Calculated properties

- bare Mo(110), reaction Mo(CO)6 → Mo(CO)6* (between the inhibitors) at a full inhibitor layer of (dimethylamino)trimethylsilane (bound by SiMe3(NMe2) → SiC5H14N* + ½ H2; 2.0 per nm²), 1.54 nm² cell, gas at 10 Pa: transition-state theory on optB88-vdW//r2SCAN+rVV10 (remark: not checked against measurements; from a constrained structure, not a true saddle; its electronic state is in doubt; other bonds change too; the inhibitors move aside, over an unknown barrier; the top may be a constrained point on the way into the layer; with estimated vibrations) common logarithm of the net per-site reaction rate in s⁻¹ at 150 °C, competition from other reactions ignored -7.0, common logarithm of the net per-site reaction rate in s⁻¹ at 250 °C, competition from other reactions ignored -6.3, common logarithm of the net per-site reaction rate in s⁻¹ at 350 °C, competition from other reactions ignored -5.8
- amorphous HfO2 with 6.7 OH per nm², reaction MoO2Cl2 → MoO2Cl* + Cl* at a full inhibitor layer of acetylacetone (enol) (bound by Hacac + OH* → C5H7O2* + H2O; 3.3 per nm²), less one molecule per cell,, 1.19 nm² cell, gas at 10 Pa: transition-state theory on rev-vdW-DF2//r2SCAN+rVV10 (remark: not checked against measurements; from a constrained structure, not a true saddle; one patch of a glass that a learned potential made; the inhibitors move aside, over an unknown barrier; the product can fall back, so it assumes a further step that takes 1 s; the top may be a constrained point on the way into the layer; the top of the way in, as none of the reaction's own was located; with estimated vibrations) common logarithm of the net per-site reaction rate in s⁻¹ at 250 °C, competition from other reactions ignored -5.8
- clean W(110), reaction C11H26NSi* + H2O → C11H27NSi + OH* at a full inhibitor layer of (dimethylamino)dimethyl(octyl)silane (bound by SiMe2(nOct)(NMe2) → SiC11H26N* + CH3*; 1.3 per nm²), 1.48 nm² surface unit cell, gas-phase pressure of 10 Pa: transition-state theory on rev-vdW-DF2//r2SCAN+rVV10 (remark: r2SCAN+rVV10 missed its lab check on layers' densities and losses; crowded by its periodic images; its electronic state is in doubt; the adsorbed product is no minimum; the loss may only thin the layer; the products lie above the transition state; with estimated vibrations) common logarithm of the net per-site reaction rate in s⁻¹ at 150 °C, competition from other reactions ignored -18.6, common logarithm of the net per-site reaction rate in s⁻¹ at 250 °C, competition from other reactions ignored -10.9, common logarithm of the net per-site reaction rate in s⁻¹ at 350 °C, competition from other reactions ignored -5.8, common logarithm of the net per-site reaction rate in s⁻¹ at 450 °C, competition from other reactions ignored -2.1
- pristine TiN(100), reaction RuCpEt(CO)2 → Ru(C5H5)Et(CO)* + CO* (RuCpEt(CO)2 = dicarbonyl(cyclopentadienyl)(ethyl)ruthenium) at a full inhibitor layer of bis(dimethylamino)dimethylsilane (bound by SiMe2(NMe2)2 → SiC4H12N* + C2H6N*; 1.1 per nm²), 1.78 nm² surface unit cell, gas-phase pressure of 10 Pa: transition-state theory on rev-vdW-DF2//r2SCAN+rVV10 (remark: not checked against measurements; from a constrained structure, not a true saddle; its electronic state is in doubt; the product can fall back, so it assumes a further step that takes 1 s; with estimated vibrations) common logarithm of the net per-site reaction rate in s⁻¹ at 150 °C, competition from other reactions ignored -23.7, common logarithm of the net per-site reaction rate in s⁻¹ at 250 °C, competition from other reactions ignored -22.3, common logarithm of the net per-site reaction rate in s⁻¹ at 350 °C, competition from other reactions ignored -21.3
- bare Cu(111), reaction [C4H9S]* + Si(OH)(OtBu)3 → OH* + [C4H9S]Si(OtBu)3 (Si(OH)(OtBu)3 = tris(tert-butoxy)(hydroxy)silane) at a full inhibitor layer of butanethiol (bound by BuSH → C4H9S* + ½ H2; 6.1 per nm²), 1.48 nm² cell, gas at 10 Pa: transition-state theory on rev-vdW-DF2//r2SCAN+rVV10 (remark: not checked against measurements; a surface atom is drawn up, over an unknown barrier; an inhibitor lifts off the surface, over an unknown barrier; from a constrained structure, not a true saddle; the final products' energy is unknown; with estimated vibrations) common logarithm of the net per-site reaction rate in s⁻¹ at 150 °C, competition from other reactions ignored -49.0, common logarithm of the net per-site reaction rate in s⁻¹ at 250 °C, competition from other reactions ignored -40.0, common logarithm of the net per-site reaction rate in s⁻¹ at 350 °C, competition from other reactions ignored -33.8
- clean Ru(0001), reaction Ru(EtCp)2 → C14H17Ru* + H* (by C-H scission; Ru(EtCp)2 = bis(ethylcyclopentadienyl)ruthenium) at a full inhibitor layer of CF3C2H4SH (bound by CF3C2H4SH → C3H4SF3* + ½ H2; 5.7 per nm²), 1.57 nm² surface unit cell, gas-phase pressure of 10 Pa: transition-state theory on r2SCAN+rVV10 (remark: not checked against measurements; from a constrained structure, not a true saddle; the final products' energy is unknown; with estimated vibrations) common logarithm of the net per-site reaction rate in s⁻¹ at 150 °C, competition from other reactions ignored -74.1, common logarithm of the net per-site reaction rate in s⁻¹ at 250 °C, competition from other reactions ignored -60.2, common logarithm of the net per-site reaction rate in s⁻¹ at 350 °C, competition from other reactions ignored -50.8
- amorphous TiO2 with 4.1 OH per nm², carrying the product of O-H* + Ru(PhEt)(Et-chd) → O-Ru(PhEt)(Et-chd·H)*, reaction Ru(PhEt)(Et-chd·H)* + H2 → Ru(Et-chd·H)(H2)* + PhEt (with the co-reactant's H-H bond parted), 1.46 nm² cell, gas at 10 Pa: transition-state theory on r2SCAN+rVV10 (remark: not checked against measurements; a lower path may exist; an approximate top, which may be no true saddle; one patch of a glass that a learned potential made; the precursor's own reaction is doubtful) common logarithm of the net per-site reaction rate in s⁻¹ at 150 °C, competition from other reactions ignored -10.8, common logarithm of the net per-site reaction rate in s⁻¹ at 250 °C, competition from other reactions ignored -8.0, common logarithm of the net per-site reaction rate in s⁻¹ at 350 °C, competition from other reactions ignored -6.0, common logarithm of the net per-site reaction rate in s⁻¹ at 450 °C, competition from other reactions ignored -4.6
- amorphous Al2O3 with 7.2 OH per nm², reaction Si3H8 → SiH(SiH3)2* + H* (with one of the surface's OH pulled off it and onto the Si in the product's settled form, so that the unit has no bond to the surface), 1.11 nm² cell, gas at 10 Pa: transition-state theory on ωB97M-V//r2SCAN+rVV10 (remark: r2SCAN+rVV10 missed its lab check on sticking probabilities; a higher saddle may lie on the way; a product has no bond to the surface, and might desorb; includes a surface proton's move; one patch of a glass that a learned potential made; the product can fall back, so it assumes a further step that takes 1 s; the slab has a lower form; with estimated vibrations) common logarithm of the net per-site reaction rate in s⁻¹ at 150 °C, competition from other reactions ignored -11.9, common logarithm of the net per-site reaction rate in s⁻¹ at 250 °C, competition from other reactions ignored -12.5, common logarithm of the net per-site reaction rate in s⁻¹ at 350 °C, competition from other reactions ignored -12.8, common logarithm of the net per-site reaction rate in s⁻¹ at 450 °C, competition from other reactions ignored -13.1
- H/Si(110) (1 H on each first-layer Si), reaction Si-H* + RuO4 → Si-(RuO4·H)*, 1.25 nm² surface unit cell, gas-phase pressure of 10 Pa: transition-state theory on rev-vdW-DF2//r2SCAN+rVV10 (remark: this method missed its lab check on sticking probabilities; a lower path may exist; a lower, reacted state exists; an electron probably moves on adsorption) common logarithm of the net per-site reaction rate in s⁻¹ at 150 °C, competition from other reactions ignored 2.8, common logarithm of the net per-site reaction rate in s⁻¹ at 250 °C, competition from other reactions ignored 2.5, common logarithm of the net per-site reaction rate in s⁻¹ at 350 °C, competition from other reactions ignored 2.3, common logarithm of the net per-site reaction rate in s⁻¹ at 450 °C, competition from other reactions ignored 2.2
- H/Ge(100)-(2×1) at one H per dimer atom, reaction AsH3 → AsH2* + H*, 1.28 nm² surface unit cell, gas-phase pressure of 10 Pa: transition-state theory on HSE06-D3(BJ)//r2SCAN+rVV10 (remark: r2SCAN+rVV10 missed its lab check on sticking probabilities; the product can fall back, so it assumes a further step that takes 1 s; with estimated vibrations) common logarithm of the net per-site reaction rate in s⁻¹ at 150 °C, competition from other reactions ignored -18.4, common logarithm of the net per-site reaction rate in s⁻¹ at 250 °C, competition from other reactions ignored -15.0, common logarithm of the net per-site reaction rate in s⁻¹ at 350 °C, competition from other reactions ignored -14.4, common logarithm of the net per-site reaction rate in s⁻¹ at 450 °C, competition from other reactions ignored -14.1
- amorphous SiO2 with 4.1 OH per nm², reaction O-H* + Hf(NMe2)4 → O-Hf(NMe2)3* + HNMe2 (Hf(NMe2)4 = tetrakis(dimethylamido)hafnium) at a full inhibitor layer of octylphosphonic acid (bound by OctPO3H2 + OH* → PC8H18O3* + H2O; 4.1 per nm²), less one molecule per cell,, 1.45 nm² cell, gas at 10 Pa: transition-state theory on optB88-vdW//r2SCAN+rVV10 (remark: not checked against measurements; an unconfirmed saddle; one patch of a glass that a learned potential made; the reference layer relaxed to a lower form; the separated products may be too high; the slab has a lower form; with estimated vibrations) common logarithm of the net per-site reaction rate in s⁻¹ at 150 °C, competition from other reactions ignored -5.7, common logarithm of the net per-site reaction rate in s⁻¹ at 250 °C, competition from other reactions ignored -5.2, common logarithm of the net per-site reaction rate in s⁻¹ at 350 °C, competition from other reactions ignored -4.8
- amorphous MoO3 with 4.1 OH per nm² (a model of molybdenum's native oxide), reaction O-H* + MoO2Cl2 → O-MoO2Cl* + HCl at a full inhibitor layer of ethanol (bound by EtOH + OH* → C2H5O* + H2O; 3.4 per nm²), less one molecule per cell,, 1.46 nm² cell, gas at 10 Pa: transition-state theory on ωB97M-V//r2SCAN+rVV10 (remark: not checked against measurements; a structure isn't fully relaxed; from a constrained structure, not a true saddle; one patch of a glass that a learned potential made; with estimated vibrations) common logarithm of the net per-site reaction rate in s⁻¹ at 250 °C, competition from other reactions ignored -3.0, common logarithm of the net per-site reaction rate in s⁻¹ at 400 °C, competition from other reactions ignored -2.6, common logarithm of the net per-site reaction rate in s⁻¹ at 550 °C, competition from other reactions ignored -2.3
- OH-covered wurtzite CoO(0001) (5.7 bridging OH/nm²) as a model for the native oxide on Co, reaction C6H11O* + H2O → C6H12O + OH* at a full inhibitor layer of 3-hexyne (bound by hexyne + H* → C6H11*; 2.8 per nm²), 1.40 nm² surface unit cell, gas-phase pressure of 10 Pa: transition-state theory on optB88-vdW//r2SCAN+rVV10 (remark: r2SCAN+rVV10 missed its lab check on layers' densities and losses; a higher saddle may lie on the way; includes a rearrangement of the surface; the top comes before the co-reactant splits; this method nearly closes the oxide's gap) common logarithm of the net per-site reaction rate in s⁻¹ at 150 °C, competition from other reactions ignored -6.8, common logarithm of the net per-site reaction rate in s⁻¹ at 250 °C, competition from other reactions ignored -5.3, common logarithm of the net per-site reaction rate in s⁻¹ at 350 °C, competition from other reactions ignored -4.4, common logarithm of the net per-site reaction rate in s⁻¹ at 450 °C, competition from other reactions ignored -3.6